Formula, Space group, Case, Theory, Remark, Result
Pt4Rh3Ru, "P4/mmm, no. 123", -, r2SCAN meta-GGA, -, density ρ 16.75 g cm⁻³; average nearest-neighbour interatomic distance 2.671 Å; length of lattice vector a 3.318 Å; c-axis lattice parameter 10.72 Å; average first-shell bond length around the Pt site 2.809 Å
Zr2RuRh, Fm-3m, -, SG4, -, lowest zone-center optical phonon frequency (negative if imaginary) 141.2 cm^-1
WC-type ruthenium monoboride, -, -, DFT-LDA, -, "near-Fermi-level density of states (DOS, window half-width ≈ 0.2 eV) 0.266 states/eV per atom; ⟨vF⟩ 6.793 10⁵ m/s"
Sr2HfZr2O8, C2/m, -, HSE06 hybrid DFT, -, atomic volume 15.3 A^3/atom
dititanium nitride, "P-3m1, no. 164", -, DFT (PBEsol), -, "(ρλ)_ab 8.281 10⁻¹⁶ Ω m²; bulk resistivity × MFP, c direction 6.774 10⁻¹⁶ Ω m²"
BeZn3S4, I-42m, -, mBJ, -, computed band gap Eg 4.29 eV
ordered Cd0.25Zn0.75S0.5Te0.5, "Pm, no. 6", -, DFT (PBEsol), -, computed band gap Eg 0.38 eV
W3NbTa, "I4mm, no. 107", -, HSE06 hybrid DFT, doubtful: it includes the strain energy of another functional's geometry, formation energy per atom -0.09 eV per atom
CaNaAt3, "P63/mmc, no. 194", -, optB88-vdW, -, atomic volume 47.7 A^3/atom
SnAu2Mg, "Pm, no. 6", -, revTPSS, -, "near-Fermi-level density of states (DOS, window half-width ≈ 0.2 eV) 0.334 states/eV per atom; ⟨vF⟩ 8.738 10⁵ m/s"
ordered Cs0.5Na2.5Bi, "P3m1, no. 156", -, DFT (PBEsol), without LO-TO splitting, highest Γ-point phonon frequency 192 cm^-1
mercury telluride, "F-43m, no. 216", +2% uniaxial strain parallel to [111], PET-OMat-S (machine-learned potential), -, "E_strain 2.789 meV per atom; uniaxial stress (+ tensile, − compressive) 1.121 GPa"
lead tetrachloride, "I-42m, no. 121", -, HSE06+D3, without LO-TO splitting, highest Γ-point phonon frequency 340 cm^-1
InCoSc2, "P4/mmm, no. 123", under biaxial strain of -1% in the (100) plane, HISS, without LO-TO splitting, highest Γ-point phonon frequency 276 cm^-1
Al2Se2Te, "I41md, no. 109", -, HSE06 hybrid DFT, -, computed band gap Eg 3.34 eV
NiRh3Mo2, "P-6m2, no. 187", -, DFT (PBEsol), without LO-TO splitting, highest Γ-point phonon frequency 261 cm^-1
RhKF6, "R-3, no. 148", 10 GPa, HSE06 hybrid DFT, -, lowest zone-center optical phonon frequency (negative if imaginary) -471.7 cm^-1
Ni2SrF6, "P-31m, no. 162", -, DFT (PBEsol), -, magnetic moment 0.44 μB per atom
CrV4, "R-3m, no. 166", -, DFT (PBEsol), without LO-TO splitting, highest Γ-point phonon frequency 280 cm^-1
Y2NiSiO6, "R-3, no. 148", -, HSE06 hybrid DFT, -, max. atomic spin moment ms 1.738 μB
SrZn3Ag2, P6/mmm, on the lattice of SrAu3Ag2, vdW-DF-cx, -, computed band gap Eg 0.00 eV
Rb4I3BrF4, Amm2, -, HSE06 hybrid DFT, -, computed band gap Eg 2.76 eV
silver astatide, "F-43m, no. 216", -, HSE06 hybrid DFT, -, computed minimum direct energy gap 1.479 eV
AuNiRu4, "P4/mmm, no. 123", -, WC, doubtful, magnetic moment 0.05 μB per atom